Task: estimate the r²SCAN result for MnPtZn2 [No. 139] (remark: metallic, and in good metals electrons carry most of the heat).
Answer: B/G ratio 2.37, longitudinal sound velocity 4.51 km s⁻¹, transverse wave speed cT 2.35 km s⁻¹, Debye-averaged speed of sound 2.62 km s⁻¹, Debye characteristic temperature 323 K and lower limit of lattice thermal conductivity 0.87 W/m·K

Q: What does r²SCAN+rVV10 give for Ce2CI2 [R-3m]?
A: The magnetization M is 0.40 μB/atom.

Task: estimate the r²SCAN result for Mg6RuGa2 [No. 189].
Answer: ΔEf -0.10 eV per atom

Q: What does r²SCAN give for VMnAs [Pnma]?
A: The Drude plasma frequency is 1.03 eV, the square root of the mean-square Fermi velocity is 1.41 ×10⁵ m/s, the ρ·λ is 78.9 ×10⁻¹⁶ Ω m², the ħω_p,min is 0.94 eV, the largest intraband plasma frequency is 1.19 eV and the resistivity scaling figure of merit ρλ for the best axis is 67.4 ×10⁻¹⁶ Ω m².

Q: What does r²SCAN shifted to the HSE06 gap give for RbAuO [I4/mmm]?
A: The index of refraction at 589 nm for light polarized perpendicular to the c-axis is 2.12 and the refractive index nc at 589 nm is 1.91.

Q: What does r²SCAN give for AgPbF4 [No. 140]?
A: The magnetization M is 0.00 μB/atom.

Q: What does r²SCAN+rVV10 give for C5H8ClN5O6 [No. 2]?
A: The per-atom electron population of the occupied C(2p) states is 2.1, the occupied C 2p band centre relative to the VBM is -6.58 eV, the per-atom electron population of the occupied H(1s) states is 0.5, the occupied H 1s band centre relative to the VBM is -8.49 eV, the per-atom electron population of the occupied O(2p) states is 4.7 and the occupied O 2p band centre relative to the VBM is -4.23 eV.

Task: estimate the r²SCAN result for La3MgAlS7 [No. 173].
Answer: compression modulus 59 GPa

Task: estimate the r²SCAN result for La3Ir [Pnma].
Answer: density of states at the Fermi level 0.98 per eV per atom

Task: estimate the r²SCAN shifted to the HSE06 gap result for double perovskite Pb2MgTeO6 [No. 148].
Answer: long-wavelength index of refraction 2.21, high-frequency dielectric constant 4.88, refractive index at a wavelength of 589 nm 2.27, static electronic birefringence 0.001, double refraction for 589 nm light 0.002 and constringence 26

Task: estimate the r²SCAN+rVV10 result for In5P3Te3 [No. 25].
Answer: DOS at EF with SOC 0.003 per eV per atom

Q: What does r²SCAN give for Sr2AlS8O28 [No. 14]?
A: The PDOS(EF) of strontium 4d orbitals per eV per atom of Sr is 0.007, the PDOS(EF) of aluminum 3p orbitals per eV per atom of Al is 0.00, the PDOS(EF) of sulfur 3p orbitals per eV per atom of S is 0.001 and the PDOS(EF) of oxygen 2p orbitals per eV per atom of O is 0.30.